| compound | space group | case | method | remark | result |
|---|---|---|---|---|---|
| Mg<sub>2</sub>SeS | P-4m2 | interstitial manganese | r2SCAN, against HSE06's band edges | - | donor ionization energy 0.64 eV; depth of the defect's deepest level from the nearer band edge 1.13 eV |
| As2Te2Se | R-3m | interstitial Li | a hydrogen-like model (on r2SCAN+rVV10's band mass) | a hydrogen-like estimate | donor ionization energy 0.00 eV; depth of the defect's deepest level from the nearer band edge 0.00 eV |
| CdI2-type SiS<sub>2</sub> | - | interstitial magnesium | a hydrogen-like model (on r2SCAN+rVV10's band mass) | a hydrogen-like estimate | donor ionization energy 0.06 eV; depth of the defect's deepest level from the nearer band edge 0.23 eV |
| BiY<sub>3</sub>O<sub>6</sub> | R-3 | nickel at the yttrium position | r2SCAN, against HSE06's band edges | - | donor ionization energy 2.99 eV; E<sub>A</sub> − E<sub>V</sub> 0.85 eV; depth of the defect's deepest level from the nearer band edge 1.67 eV |
| Ba2Y2O5 | C2/m | interstitial N | r2SCAN, against HSE06's band edges | - | donor ionization energy 2.59 eV; E<sub>A</sub> − E<sub>V</sub> 2.15 eV; depth of the defect's deepest level from the nearer band edge 2.15 eV |
| GeAsSe | Pnna | interstitial Fe | r2SCAN+rVV10, against HSE06's band edges | - | donor ionization energy 0.53 eV; E<sub>A</sub> − E<sub>V</sub> 1.99 eV; depth of the defect's deepest level from the nearer band edge 0.65 eV |
| ErVO4 | I41/a | interstitial S | r2SCAN, against HSE06's band edges | 4f levels left out | donor ionization energy 1.57 eV; E<sub>A</sub> − E<sub>V</sub> 3.18 eV; depth of the defect's deepest level from the nearer band edge 2.08 eV |
| 2H-WS<sub>2</sub> | P6<sub>3</sub>/mmc | manganese at the tungsten position | r2SCAN+rVV10, against HSE06's band edges | - | donor ionization energy 1.34 eV; E<sub>A</sub> − E<sub>V</sub> 0.91 eV; depth of the defect's deepest level from the nearer band edge 0.67 eV |
| PtSi64 | R-3m | interstitial H | r2SCAN, against HSE06's band edges | - | donor ionization energy 0.19 eV; depth of the defect's deepest level from the nearer band edge 0.19 eV; E<sub>A</sub> − E<sub>V</sub> 0.65 eV; ΔE<sub>form</sub>(H_i, q = +1) at the VBM 0.95 eV |
| 3C-SiC | F-43m | vanadium at the silicon position | r2SCAN, against HSE06's band edges | - | donor ionization energy 0.83 eV; depth of the defect's deepest level from the nearer band edge 0.83 eV |
| Hf3GeO8 | I-42m | interstitial C | r2SCAN, against HSE06's band edges | - | donor ionization energy 2.86 eV; E<sub>A</sub> − E<sub>V</sub> 3.53 eV; depth of the defect's deepest level from the nearer band edge 2.86 eV |
| Nb<sub>8</sub>Cu<sub>2</sub>O<sub>21</sub> | C2/m | interstitial potassium | r2SCAN, against HSE06's band edges | - | donor ionization energy 0.20 eV; depth of the defect's deepest level from the nearer band edge 0.20 eV |